Computed values

Crystal & Case & Functional & Remark & Log10 of the uptake rate on Ru(0001) over that on SiO2 (150 °C) & Log10 of the uptake rate on Ru(0001) over that on SiO2 (250 °C) \\
\hline
clean Ru(0001) surface versus an a-SiO$_2$ surface with 4.1 OH groups per nm² & initial uptake of (2,4-dimethylpentadienyl)(ethylcyclopentadienyl)ruthenium after the inhibitor butylphosphonic acid (100 Pa; a layer with a one-molecule gap in each cell wherever it stays), 10 Pa precursor partial pressure & transition-state theory on rev-vdW-DF2//r2SCAN+rVV10 (no better than guessing on published processes) & this method missed its lab check on sticking probabilities; first steps on ideal surfaces, not a film's selectivity; one patch of a glass that a learned potential made; the slab has a lower form; this approach missed its lab check on selectivity; uptake on Ru(0001) is rough; uptake on SiO2 is rough & -29.1 & -23.9 \\